Computed values

Crystal  Symmetry  System  Method  Remark  Result
trigonal MoSi<sub>7</sub>C<sub>8</sub>  P3m1, no. 156  -  DFT-HSE06  -  electronic density of states near the Fermi level (within about 0.4 eV) 0.076 states/eV per atom
hcp nickel  P6<sub>3</sub>/mmc, no. 194  substitutional Ir (Ir<sub>Ni</sub>), 6.25% Ir substitution  WC  -  electronic density of states near the Fermi level (within about 0.4 eV) 1.651 states/eV per atom; spin polarisation in the vicinity of the Fermi level -55.02 %; total spin magnetic moment of the cell 9.677 μB; max. atomic spin moment m<sub>s</sub> 0.707 μB
AlB2-type tantalum diboride  P6/mmm, no. 191  substitutional Nb on the Ta site (Nb<sub>Ta</sub>), 1-in-8 replacement  DFT-PBEsol  -  electronic density of states near the Fermi level (within about 0.4 eV) 0.309 states/eV per atom
tetragonal intermetallic Mg<sub>4</sub>Ag<sub>5</sub>Bi  P4/mmm, no. 123  substitutional Pb on the Bi site (Pb<sub>Bi</sub>), 1-in-4 replacement  r2SCAN+rVV10  doubtful  electronic density of states near the Fermi level (within about 0.4 eV) 0.258 states/eV per atom
Sc3Ru2Au  P4/mmm  -  LAK  -  electronic density of states near the Fermi level (within about 0.4 eV) 0.379 states/eV per atom
tetragonal intermetallic HfRuGa<sub>5</sub>  P4/mmm, no. 123  substitutional W on the Hf site (W<sub>Hf</sub>), 1-in-4 replacement  OFR2  -  electronic density of states near the Fermi level (within about 0.4 eV) 0.378 states/eV per atom
MgZr4InC2  P-6m2  neutral Mg vacancy, 32-atom cell  DFT-PBEsol  -  electronic density of states near the Fermi level (within about 0.4 eV) 0.543 states/eV per atom
monoclinic intermetallic Mo<sub>7</sub>Ag  C2/m, no. 12  substitutional Zn on the Ag site (Zn<sub>Ag</sub>), 1-in-4 replacement  HISS  -  electronic density of states near the Fermi level (within about 0.4 eV) 0.432 states/eV per atom
orthorhombic Co<sub>5</sub>B<sub>2</sub>Si  Fmmm, no. 69  neutral vacancy on the B sublattice (V<sub>B</sub>), calculated in a cell of 32 atoms  DFT-PBEsol  doubtful: it relaxed to a cell whose proportions differ from the given one's by over 8%  electronic density of states near the Fermi level (within about 0.4 eV) 0.955 states/eV per atom; spin polarisation in the vicinity of the Fermi level -31.09 %; total spin magnetic moment of the cell 10.46 μB; max. atomic spin moment m<sub>s</sub> 0.851 μB
tetragonal barium yttrium cobalt phosphide (BaYCo<sub>4</sub>P<sub>4</sub>)  P4/mmm, no. 123  neutral N interstitial (N<sub>i</sub>), calculated in a cell of 40 atoms  SOGGA11  doubtful: the cells may be in different spin or electronic states, so their differences needn't come from the stated change  electronic density of states near the Fermi level (within about 0.4 eV) 0.729 states/eV per atom
cubic intermetallic Ni<sub>4</sub>AuIn  F-43m, no. 216  substitutional Sn on the Au site (Sn<sub>Au</sub>), 1-in-4 replacement  HISS  not the ground state; doubtful  electronic density of states near the Fermi level (within about 0.4 eV) 0.543 states/eV per atom
alpha-tin(II) oxide  -  -  HSE06+D3(BJ)  -  electronic density of states near the Fermi level (within about 0.4 eV) 0.032 states/eV per atom
tetragonal intermetallic RuIr<sub>3</sub>  P4/mmm, no. 123  -  DFT-HSE06  -  electronic density of states near the Fermi level (within about 0.4 eV) 0.719 states/eV per atom
tetragonal hafnium aluminum germanide (Hf<sub>2</sub>AlGe<sub>4</sub>)  P-4m2, no. 115  -  DFT-HSE06  -  electronic density of states near the Fermi level (within about 0.4 eV) 0.225 states/eV per atom
UNI  -  neutral vacancy on the U sublattice (V<sub>U</sub>) in a sheet, calculated in a cell of 24 atoms  DFT-PBEsol  doubtful  electronic density of states near the Fermi level (within about 0.4 eV) 1.377 states/eV per atom; spin polarisation in the vicinity of the Fermi level 88.84 %
hexagonal lanthanum palladium arsenide (La<sub>2</sub>PdAs<sub>2</sub>)  P6<sub>3</sub>/mmc, no. 194  neutral La-on-Pd antisite defect (La<sub>Pd</sub>), calculated in a cell of 30 atoms  DFT-PBEsol  -  electronic density of states near the Fermi level (within about 0.4 eV) 0.352 states/eV per atom